{"formula": "VAu₂AgO₄", "sg": "C2/c", "xc": "PBE+U", "enthalpy of formation [eV atom⁻¹]": -1.13}
{"formula": "rock-salt CeO", "xc": "DFT-PBEsol", "Fermi velocity averaged over the Fermi surface [10⁵ m/s]": 1.959}
{"formula": "IrHfSi", "sg": "P6̄2m", "xc": "PET-OMat-S (machine-learned potential)", "enthalpy of formation [eV atom⁻¹]": -1.06}
{"formula": "B2 CsI", "lab value": "Poisson's ratio = 0.26 (CsCl type), longitudinal speed of sound = 2.212 km/s (CsCl structure, polycrystal, derived from elastic constants and density, VRH average), transverse speed of sound = 1.276 km/s (CsCl type, 286 K, Hill average of single-crystal elastic constants, ultrasonic pulse), Debye temperature = 100 K", "xc": "DFT-PBE", "Poisson's ratio (Voigt–Reuss–Hill average)": 0.270, "longitudinal sound speed in the polycrystalline material [km/s]": 2.376, "polycrystalline transverse sound velocity [km/s]": 1.335, "elastic-constant Debye temperature TD [K]": 122.0}
{"formula": "GaSc₃O₆", "sg": "R3", "case": "+1.2% [11̄00] uniaxial strain", "xc": "DFT (LDA)", "a-axis lattice constant [Å]": 5.240, "unit cell dimension c [Å]": 13.80, "mass per unit volume [g/cc]": 4.604, "⟨dNN⟩ [Å]": 1.994, "shortest Sc–neighbor distance in the first coordination shell [Å]": 2.017, "d_max from Sc to its first coordination shell [Å]": 2.184}
{"formula": "ordered In₀.₅Ga₀.₅Se", "case": "two-dimensional (2D) nanosheet, uniaxial strain εyy = -0.8%, y in-plane and ⊥ shortest lattice vector", "xc": "SCAN", "remark": "doubtful", "ionisation energy [eV]": 6.08}
{"formula": "ordered MoS₀.₅Se₁.₅", "sg": "P3̄m1", "case": "(0001) biaxial strain, ε = -0.75%", "xc": "GFN1-xTB (tight binding)", "remark": "doubtful: it relaxed to a cell whose proportions differ from the given one's by over 8%", "directionally averaged hole effective mass (harmonic mean) [m0]": 1.091, "E_strain [meV atom⁻¹]": 1.114, "mean biaxial stress (tension positive) [GPa]": -1.230}
{"formula": "Pd₅B", "sg": "I4/mmm", "case": "+2.4% [110] uniaxial strain", "xc": "DFT-PBE", "DOS near EF (about ±0.2 eV) [states/eV per atom]": 0.708, "E_strain [meV atom⁻¹]": 4.053, "applied uniaxial stress (σ > 0 for tension) [GPa]": 3.868}